formula	space group	theory	result
C$_{8}$H$_{12}$Cl$_{2}$N$_{4}$Zn	P-1	r2SCAN+rVV10	nearest neighbours (N–H) 1.02 Å; nearest neighbours (C–H) 1.09 Å; nearest neighbours (C–N) 1.28 Å; nearest neighbours (Zn–N) 2.10 Å; nearest neighbours (Zn–Cl) 2.29 Å
SrCa$_{2}$Fe$_{6}$As$_{6}$	C2/m	r²SCAN	nearest neighbours (Fe–As) 2.42 Å; nearest neighbours (Ca–As) 3.18 Å; nearest neighbours (Sr–As) 3.20 Å
ordered Zr$_{0.5}$Ti$_{0.5}$Cu$_{2}$	P4/mmm	r²SCAN	nearest neighbours (Cu–Cu) 2.55 Å; nearest neighbours (Ti–Cu) 2.57 Å; nearest neighbours (Zr–Cu) 2.78 Å
V2AuN	R-3m	r²SCAN	nearest neighbours (V–N) 1.99 Å; nearest neighbours (V–Au) 2.82 Å
Fr$_{3}$AlF$_{6}$	Fm-3m	r²SCAN	nearest neighbours (Al–F) 1.82 Å; nearest neighbours (Fr–F) 2.90 Å
Sr$_{3}$PtAu	Cmmm	r²SCAN	nearest neighbours (Sr–Pt) 2.96 Å; nearest neighbours (Sr–Au) 3.15 Å
gallium albite (NaGaSi$_{3}$O$_{8}$)	-	r²SCAN	nearest neighbours (Si–O) 1.60 Å; nearest neighbours (Ga–O) 1.81 Å; nearest neighbours (Na–O) 2.37 Å
Rb$_{2}$U$_{2}$HfSe$_{6}$	C2/m	r2SCAN+rVV10	nearest neighbours (Hf–Se) 2.71 Å; nearest neighbours (U–Se) 2.92 Å; nearest neighbours (Rb–Se) 3.39 Å
Rb$_{3}$La$_{2}$PuTe$_{6}$	C2/m	r2SCAN+rVV10	nearest neighbours (Pu–Te) 3.17 Å; nearest neighbours (La–Te) 3.24 Å; nearest neighbours (Rb–Te) 3.63 Å
BaSi2O4(OH)2·2H2O	P21/c	r²SCAN	nearest neighbours (H–O) 0.97 Å; nearest neighbours (Si–O) 1.58 Å; nearest neighbours (Ba–O) 2.74 Å
FrTiSe$_{2}$	C2/c	r2SCAN+rVV10	nearest neighbours (Ti–Se) 2.46 Å; nearest neighbours (Fr–Se) 3.80 Å
LaYAl2	Fm-3m	r²SCAN	nearest neighbours (La–Al) 3.21 Å; nearest neighbours (Y–Al) 3.21 Å